Calculated properties

We ran TPSS on the (112̄0) surface plane of Al₃Ga₂As₂Sb₃ in R3m (slab thickness = 8.4 Å) and found that its theoretical E_gap is 0.9 eV.
We ran hybrid DFT (HSE06) on the (100) surface plane of Al₂ZnW in I4̄m2 (slab thickness = 3.7 Å) and found that its work function Φ is 3.9 eV.
We ran DFT (LDA) on the (112̄0) surface plane of Li₄NaNBr₂ in R3̄m (slab thickness = 7.6 Å) (remark: doubtful: it includes the strain energy of another functional's geometry) and found that its surface energy per unit area is 0.4 J m⁻².
We ran r²SCAN+rVV10 on the (010) surface plane of ordered Hf₀.₅Ti₀.₅Ni in P2₁/m (slab thickness = 5.9 Å) and found that its surface energy per unit area is 2.6 J m⁻².